Within DFT-r2SCAN, a Zn atom (bonded to 4 O; 2.90 Å from the defect) at interstitial H (charge +1; as a hydroxyl; nearest metals Zn at 2.5 Å, Ga at 2.7 Å, In at 2.8 Å, Zn at 2.9 Å and Zn at 3.0 Å) in amorphous InGaZnO4 of low density (5.53 g/cm³) (remark: not checked against measurements; a learned potential made the glass; without the cell's charged background, about 0.2 eV higher per unit of positive charge; with the core hole its sign may differ) is found to have an initial-state Zn 1s core-level shift (CLS) from the mean Zn binding energy in the defect-free film of -0.05 eV and a ΔE_B(Zn 1s, initial state) with respect to the same site in the defect-free cell of 0.10 eV.